Calculations on orthorhombic CuScMg in Cmcm (fixed MgScPt cell) with r2SCAN meta-GGA yield an electron-phonon coupling constant λ of 0.406 and an electrons' mean free path at 300 K of 5.579 nm.
With DFT (PBEsol), we obtain for tetragonal Sc4Y in I4/mmm an elastic constant C33 of 66.74 GPa, an elastic constant C44 of 34.93 GPa, a Poisson's ratio (Hill average) of 0.296, a longitudinal speed of sound in a polycrystal of 4.819 km/s, a transverse speed of sound in a polycrystal of 2.594 km/s and an elastic Debye temperature of 295.0 K.
Calculations on monoclinic ordered AlSe0.25S0.75 in Cm with HSE06+D3(BJ) yield a volume of 21.7 Å³ per atom.
With SevenNet-0 (machine-learned potential), we obtain for tetragonal Pd2PtHf in P4/mmm an elastic constant C44 of 57.89 GPa, a Poisson's ratio (Hill average) of 0.371, a longitudinal speed of sound in a polycrystal of 4.310 km/s, a transverse speed of sound in a polycrystal of 1.952 km/s and an elastic Debye temperature of 258.7 K.
With SevenNet-l3i5 (machine-learned potential), we obtain for monoclinic YNa2AsO4 in P2/m (remark: without LO-TO splitting) a top optical phonon of 490 cm⁻¹.
With DFT (PBEsol), we obtain for MgScZn2 in Fm-3m a volume of 17.1 Å³ per atom.
With r2SCAN meta-GGA, we obtain for Al3GaO6 in Pc (-2% uniaxial strain along [010]) (remark: without LO-TO splitting) a top optical phonon of 825 cm⁻¹.
With PET-OMat-S (machine-learned potential), we obtain for Ni6SiSb in P4/mmm (remark: without LO-TO splitting) a top optical phonon of 310 cm⁻¹.
With AM05, we obtain for ZnY2O4 in Fd-3m a mean electronic relative permittivity of 4.217, a long-wavelength refractive index (mean over directions) of 2.054 and a birefringence (extraordinary less ordinary index) of 0.000.
Calculations on rhombohedral Zn6SeTe5 in R3 with Stillinger-Weber (force field) yield a volume of 27.3 Å³ per atom.
Calculations on hexagonal ZrYB4 in P6/mmm (superlattice with 2/2 periodicity) with r2SCAN meta-GGA yield an energy of formation of -0.86 eV per atom.
Calculations on orthorhombic MoZrSe4 in Pmmn (fixed ZrMoS4 cell) with r2SCAN+rVV10 yield a lowest optical phonon at the zone centre (negative if imaginary) of 26.96 cm⁻¹.
With optB86b-vdW, we obtain for monoclinic Nb2Ca2O7 in C2/m a calculated smallest direct gap of 4.188 eV.
Calculations on In3Ga3N4As2 in P3m1 with r2SCAN meta-GGA (remark: without LO-TO splitting) yield a top optical phonon of 634 cm⁻¹.
With RPA@PBEsol, we obtain for VMn2Al in Fm-3m (remark: doubtful: it includes the strain energy of another functional's geometry) an energy of formation of -0.26 eV per atom.
With r2SCAN meta-GGA, we obtain for monoclinic Ca2N2F in C2/c (ε_biax = -2% in the (001) plane) a volume of 14.3 Å³ per atom.